{"compound": "Ag2Ge4La3Pt2", "space_group": "Immm, orthorhombic", "method": "DFT (r2SCAN)", "ε′(633 nm)": 2.2, "imaginary dielectric function ε_2(633 nm)": 13}
{"compound": "B4NbTi", "space_group": "Immm, orthorhombic", "method": "DFT (r2SCAN)", "ε′(633 nm)": -6.4, "imaginary dielectric function ε_2(633 nm)": 16}